DFT results

With r²SCAN, we obtain for a neutral Mo vacancy (next to 2 S, 2 Se and 2 Te) in a sheet of Mo2SSe2Te (36-atom cell, from the pure elements) an energy of formation of 5.4 eV.
With HSE06, we obtain for the neutral V_Al defect (site 3 of 5) in GaAl5N4P2 in Cm (24-atom simulation cell, with respect to the elemental phases) (remark: doubtful: it includes the strain energy of another functional's geometry) an energy of formation of 5.0 eV.